clean Si(001)-2×1, reaction Ge2H6(g) → GeH3* + GeH3* (dissociative adsorption; the two halves go to facing atoms of two dimer rows) at whichever two nearby dimer atoms give the lowest path (bare Si and bare Si), 2.36 nm² cell
functional: transition-state theory on HSE06-D3(BJ)//r2SCAN+rVV10
remark: r2SCAN+rVV10 missed its lab check on barriers; a state with two lone dangling bonds may have a lower, spin-polarized form
base-10 logarithm of the rate constant (s⁻¹) at 800 °C, with the adsorbed state as the initial state: 9.9
base-10 logarithm of the rate constant (s⁻¹) at 1000 °C, with the adsorbed state as the initial state: 10.3

silanol-terminated SiO2(101) in the α-cristobalite structure, αOH = 4.9 OH/nm² (single silanols only), reaction O-H* + O-HfCl3* → (O)2HfCl2* + HCl (later ligand exchange; following O-H* + HfCl4 → O-HfCl3* + HCl; the grafted Hf is bonded to one O and one OH of the surface), 1.63 nm² cell
functional: transition-state theory on RPBE//r2SCAN+rVV10
remark: r2SCAN+rVV10 missed its lab check on barriers
log₁₀ of the first-order rate constant for barrier crossing at 100 °C, in s⁻¹: 6.4
log₁₀ of the first-order rate constant for barrier crossing at 200 °C, in s⁻¹: 7.8
log₁₀ of the first-order rate constant for barrier crossing at 300 °C, in s⁻¹: 8.8
log₁₀ of the first-order rate constant for barrier crossing at 400 °C, in s⁻¹: 9.4

H-covered Si(001)-2×1, reaction SiH3CH3(g) + H* → SiH2CH3* + H2(g) (exchange with a surface group; the two bonds swap partners) at a surface Ge atom next to Si, 2.36 nm² cell
functional: transition-state theory on HSE06-D3(BJ)//r2SCAN+rVV10 with a CCSD(T) cluster correction
remark: not checked against measurements
log_10 k(800 °C) for barrier crossing by the adsorbed reactant (k in s⁻¹): 2.0

non-crystalline InGaZnO4 with 6.9 surface OH per nm², reaction O-H* + O-WF5* → (O)2WF4* + HF (later ligand exchange; following O-H* + WF6 → O-WF5* + HF; the grafted W is bonded to one O and one OH of the surface), 1.16 nm² cell
functional: transition-state theory on RPBE//r2SCAN+rVV10
remark: r2SCAN+rVV10 missed its lab check on barriers; one patch of a glass that a learned potential made
log₁₀ of the first-order rate constant for barrier crossing at 100 °C, in s⁻¹: 4.9
log₁₀ of the first-order rate constant for barrier crossing at 200 °C, in s⁻¹: 6.6
log₁₀ of the first-order rate constant for barrier crossing at 300 °C, in s⁻¹: 7.7
log₁₀ of the first-order rate constant for barrier crossing at 400 °C, in s⁻¹: 8.5

amorphous Si3N4 with 4.3 NH2 and 4.3 NH per nm², reaction N-H* + HfCl4 → N-HfCl3* + HCl (first ligand exchange), 1.16 nm² cell
functional: transition-state theory on ωB97M-V//r2SCAN+rVV10
remark: r2SCAN+rVV10 missed its lab check on barriers; a lower path may exist; its edge-sharing tetrahedra may be unusually reactive; one patch of a glass that a learned potential made; the products lie above the transition state
base-10 logarithm of the rate constant (s⁻¹) at 100 °C, with the adsorbed state as the initial state: -2.0
base-10 logarithm of the rate constant (s⁻¹) at 200 °C, with the adsorbed state as the initial state: 1.3
base-10 logarithm of the rate constant (s⁻¹) at 300 °C, with the adsorbed state as the initial state: 3.5
base-10 logarithm of the rate constant (s⁻¹) at 400 °C, with the adsorbed state as the initial state: 5.0